## V_O–S complex near the a-HfO₂/a-In₂O₃ interface, distance from interface 1 into the amorphous HfO₂: 2.0 Å
DFT (r2SCAN) results
remark: one site in one model; a metastable level in HSE06; includes a wider rearrangement of the stack; the same calculation in HSE06 missed its lab check
trap energy ET − EV for the +6/+4 transition, with respect to the a-In₂O₃ valence band: 1.12 eV